[PBEsol (partly with r²SCAN force constants) + T-matrix] 4H-silicon carbide, In-on-C substitution (In(C)), polytype 4H, C h-site, defect charge +1, spin 2S = 2 (remark: not checked against measurements; the defect's scattering is probably a little low; a charged defect's resonance can depend on the cell's size; leaves out scattering by the defect's spin or reorientation; from a small supercell, whose images affect the defect strongly; sensitive to a small gap between the defect's levels): lowest resonant phonon-scattering frequency (sharp or broad, from the scattering phase shifts) = 2.8 THz